{"formula": "Al3MnY3Ge2", "sg": "No. 189", "case": "(10-10) face, 6.0 Å thick film", "xc": "DFT (r2SCAN)", "remark": "not the ground state", "surface formation energy [J/m2]": 1.30}
{"formula": "InSbTe2", "sg": "No. 166", "case": "(10-10) face, 7.7 Å thick film", "xc": "hybrid DFT (HSE06)", "remark": "doubtful: it includes the strain energy of another functional's geometry", "surface formation energy [J/m2]": 0.19}